First-principles data

interstitial O near the interface of amorphous SiO$_{2}$ on amorphous InGaZnO$_{4}$ (model 2), 1.1 Å from interface 2 in the amorphous InGaZnO$_{4}$ layer, with 2 In and 1 Zn nearest neighbors at charge +2 versus 2 In and 1 Zn at charge -2 / HSE06 (remark: one site in one model; the defect moves or rebonds away from this site; this method missed its lab check; includes rebonding) / unrelaxed trap level (+1 → 0, initial-state geometry) above the valence band top of amorphous InGaZnO$_{4}$ 2.90 eV / relaxation energy after the vertical transition from charge +1 to 0 1.71 eV / mass-weighted distortion ΔQ (+1/0) 7.0 amu^½ Å
O vacancy in the vicinity of the a-InGaZnO$_{4}$/a-Al$_{2}$O$_{3}$ interface, a-Al$_{2}$O$_{3}$ side, 2.0 Å from interface 2, site with 2 Al nearest neighbors / HSE06 (remark: one site in one model; one charge is only metastable; this method missed its lab check; includes rebonding) / unrelaxed trap level (0 → +1, initial-state geometry) above the valence band top of amorphous InGaZnO$_{4}$ 1.29 eV / relaxation energy after the vertical transition from charge 0 to +1 1.59 eV / mass-weighted distortion ΔQ (+1/0) 4.2 amu^½ Å
interstitial O near the interface of amorphous HfO2 on amorphous InGaZnO4, 1.4 Å into the amorphous InGaZnO4 from interface 1, bonded to 1 O at charge +2, bonded to 1 Ga + 3 Zn at charge -2 / HSE06 (remark: one site in one model; a metastable level; the glass itself may hold the carrier; includes a wider rearrangement of the stack; the defect moves or rebonds away from this site; this method missed its lab check; includes rebonding) / unrelaxed trap level (-1 → -2, initial-state geometry) above the valence band top of amorphous InGaZnO$_{4}$ 3.65 eV / relaxation energy after the vertical transition from charge -1 to -2 1.79 eV / unrelaxed trap level (-2 → -1, initial-state geometry) above the valence band top of amorphous InGaZnO$_{4}$ 0.63 eV / relaxation energy after the vertical transition from charge -2 to -1 1.23 eV / mass-weighted distortion ΔQ (-1/-2) 5.6 amu^½ Å